First-principles data

Q: What does r²SCAN molecular dynamics give for the recoil ejection of As from the surface of clean In0.5Ga0.5As(110) (kick along the outward normal to As, 2 As-Ga and 1 As-In bonds to the surface, 0.18 Å below the highest atom, 1.46 nm² cell at 0 K, one trajectory at 7.593 eV recoil)?
A: The arsenic height increase Δh at 138.56 fs is 3.54 angstrom and the arsenic height increase Δh at 174.14 fs is 4.01 angstrom.